scattering in proportion to the density of states in r2SCAN with spin-orbit coupling gives rhombohedral Ca1 In2 Se4 (space group R-3m) (temperature: 300, doping: 20) a Seebeck coefficient with 10²⁰ electrons per cm³ at 300 K, with scattering in proportion to the density of states of -1 μV/K and a Seebeck coefficient with 10²⁰ holes per cm³ at 300 K, with scattering in proportion to the density of states of 76 μV/K.